Calculated properties

compound; symmetry; system; method; remark; result
beta-Ga2O3; C2/m, #12; Be_Ga-Be_Ga associate, charge -1, spin 1/2, on the Ga site with 4 O at a mean 1.84 Å and the Ga site with 4 O at a mean 1.84 Å, about Cs symmetry, nucleus: O with 2 Be at 1.81 Å and 1 Ga at 2.12 Å, with the most spin; HSE06; -; "isotropic ¹⁷O hyperfine constant A_iso -61.0 MHz; ¹⁷O anisotropic HFCC A_aniso (A∥ = A_iso + 2A_aniso) -133 MHz; electric quadrupole interaction constant eQV_zz/h of O-17 -13.5 MHz; asymmetry parameter of the electric-field-gradient (EFG) tensor 0.08; spin density integrated over the atom's Voronoi cell 0.889 electrons; s-orbital spin population in the atom's PAW sphere 0.014 electrons"
sapphire (Al2O3); -; point defect Mn_Al, charge +1, spin 3/2, about C3 symmetry, nucleus: Al with 6 O at 1.84 to 1.99 Å, 2.82 Å from the atom with the most spin, mean of 3 alike; PBEsol on HSE06 geometries; the isotropic part lacks core polarization; "isotropic component of the aluminum-27 hyperfine interaction 5.43 MHz; ²⁷Al anisotropic hyperfine constant b (A∥ = a + 2b) 1.06 MHz"
Ge(100)-(2×1) with one SH and one H coadsorbed on each dimer in a non-alternating arrangement along the row; -; "surface S atom (bonded to Ge, and to Si of the adsorbate; 0.1 Å above the adsorbate-free surface's top heavy atom) beside the adsorbed product of the step S-H* + SiH3(NiPr2) → S-SiH3* + HNiPr2, coverage 0.78 per nm²"; r2SCAN on r2SCAN+rVV10 geometries; the product may have lower forms; "Bader charge on S in the ground state -1.07 e; net Bader charge of the core-ionized sulfur atom, core-hole charge included -0.66 e"
reaction Al(CH3CH(CH2)CH3)3* → Al(CH3CH(CH2)CH3)2* + CH3CH(CH2)CH3* on Al-terminated θ-CuAl2(001) precovered with 7.1 Cl per nm²; -; 1.83 nm² cell; harmonic transition-state theory on RPBE//rev-vdW-DF2; "the surface itself rearranges; it may split as it lands; the layer rearranges into a higher form than its reference, and a lower one may exist; may be too fast, as any rise to the separated fragments isn't counted; the reactant is unbound in this method, so this means little"; "log₁₀ of the forward rate constant kf (s⁻¹) at 200 °C -11.3; log₁₀ of the forward rate constant kf (s⁻¹) at 300 °C -7.4; log₁₀ of the forward rate constant kf (s⁻¹) at 400 °C -4.7"
elementary step Al(CH3)2(Cp)* -> Al(CH3)2* + (Cp)* on the Al/Co-terminated CoAl(110) slab; -; -; harmonic transition-state theory on rev-vdW-DF2; "this method missed its lab check on barriers; an adsorbate's ring lies on the surface, and has nearly left its metal; a lower path, on which other bonds change too, may exist; further bonds break past the saddle"; "log₁₀ of the forward rate constant kf (s⁻¹) at 200 °C 11.0; log₁₀ of the forward rate constant kf (s⁻¹) at 300 °C 11.3; log₁₀ of the forward rate constant kf (s⁻¹) at 400 °C 11.5"
reaction [Pd(C3H2O4)(H2O)2] + C3H2O4²⁻ ⇌ [Pd(C3H2O4)2]²⁻ + 2 H2O in aqueous solution; -; ligand, in any protonation state: malonate; PBE0-D3(BJ)/SMD//B3LYP-D4 with no outer waters; "the same calculation in ωB97M-V/SMD missed its lab check; the method's mean absolute error on like measurements is 10.0 log units"; binding constant expressed as log10 K at 25 °C 16.4
pre-reactive complex for gas-phase ligand exchange between GaH(CH3)2 and BH3 to form GaH2(CH3) and BH2CH3; -; singlet; ωB97M-V//ωB97X-D3(BJ); not checked against measurements; H(298 K) − ΣH(free reactants, 298 K) -144.5 kJ/mol
AlN; P63mc, #186; C_N at a perfect a-type screw dislocation in the basal plane, Burgers vector 1/3⟨11-20⟩, line along ⟨11-20⟩, core structure: shuffle set, in the middle of a six-membered ring, one defect per 12.4 Å of line; r2SCAN; -; "shortest bond length of C at the dislocation core in the -1 charge state 1.94 angstrom; net atomic charge of C at the dislocation core from Löwdin population analysis, charge state -1 -1.12 e; separation between the most favourable binding site and the centre of the dislocation core in charge state -1 1.4 angstrom; excess Voronoi volume of its most stable site in the clean dislocation core, for charge state -1 4.6 %"
TiAlN2; I41/amd, #141; S at a vacancy trap on the Ti sublattice, S next to 2 N, one Al atom moved from its own site to a site of Ti, including the vacancy's formation, S taken from H2S with release of H2, removed Ti referred to the pure element; r2SCAN; not checked against measurements; "E_sol (no ZPE) 7.23 eV; heat of solution with zero-point correction 7.17 eV"
wurtzite CdSe; -; point defect Li_i; HSE06; "a lower state may be missing; this method missed its lab check"; "most positive stable charge state 1 e; q_min (lowest stable charge state) 0.00 e"
NO_Se in free-standing monolayer 1T-PtSe2; -; -; dielectric-dependent range-separated hybrid r2SCAN; "depends on the cell's size; such values missed their lab check"; "(0/-1) defect level above the top of the valence band 1.86 eV; (0/-1) defect level below the bottom of the conduction band 0.61 eV; ε(0/-1) vs. vacuum -4.58 eV"
Al(CH3CH(CH2)CH3)3 adsorbed on Al-terminated RuAl(100) precovered with 1.2 chd per nm²; -; 1.61 nm² cell, chd: 1,3-cyclohexadiene; RPBE//rev-vdW-DF2; the same calculation in rev-vdW-DF2 missed its lab check on clean surfaces; ΔE_ads (negative for stable adsorption) 0.62 eV